formula, space group, system, functional, remark, result
Mn2NiSi, I4/mmm, -, vdW-DF, -, density of states within about 0.2 eV of the Fermi level 0.750 states/eV per atom; spin polarisation near the Fermi level 30.49 %; largest spin moment on one atom 2.616 μB
Ag3 Al5, Pmmm, -, MS2, -, density of states within about 0.2 eV of the Fermi level 0.323 states/eV per atom
Fe2 Ga4 Sc1, I4/mmm, P = 2 GPa, MS1, -, density of states within about 0.2 eV of the Fermi level 0.367 states/eV per atom; spin polarisation near the Fermi level -4.93 %; largest spin moment on one atom 1.889 μB
N5 Si1 Zr4, R3̄m, -, DFT-r2SCAN, doubtful, density of states within about 0.2 eV of the Fermi level 0.357 states/eV per atom
Zr3Fe2Au, P4/mmm, -, MS-PBEl, doubtful: it includes the strain energy of another functional's geometry, formation energy -0.3 eV/atom
Cd4HgSTe4, Cm, -, DFT-PBEsol, -, volume 32 Å³/atom
Ag1 Ni3 Sn3, Cm, -, DFT-PBEsol, -, volume 17 Å³/atom
Au6 Ba2 In1 Tl5, Pm, -, r2SCAN+D4, -, formation energy -0.4 eV/atom